formula	case	functional	remark	⟨dNN⟩ around Ge [Å]	off-site displacement of the germanium atom [Å]	net magnetisation per impurity atom [μ_B]	⟨dNN⟩ of the replaced atom in the pure host [Å]	direction-averaged linear strain of the lattice at zero stress [%]	ratio of linear lattice strain to dopant concentration, ε/N [Å^3]
cubic BN (F-43m) with Ge on 6.25% of the N sites (5.3×10²¹ cm⁻³)	periodic array of neutral dopants, at the undoped r2SCAN lattice, site symmetry -43m	DFT (r2SCAN)	not checked against measurements; another form is close in energy, and other methods may prefer it	1.829	0.00	1	1.563	2.423	4.56